Simulation summary

We ran HSE06@PBE on the (1 0 0) facet of tetragonal CdZn₂Te₃ in I4̄m2, No. 119 (d_slab = 4.4 Å) and found that its calculated band gap is 2.86 eV.

We ran HSE06@PBE on an isolated sheet of rhombohedral MoS₂ (1L) and found that its calculated band gap is 2.30 eV.